Computed values

Crystal  Symmetry  Functional  Remark  E$_{mix}$ (ref. Mg$_2$NiO$_4$ and Mg$_2$NiS$_4$, both Cmmm) [meV/atom]
Mg2 Ni1 O2 S2  No. 65  PBEsol+U  doubtful: it includes the strain energy of another functional's geometry  42.18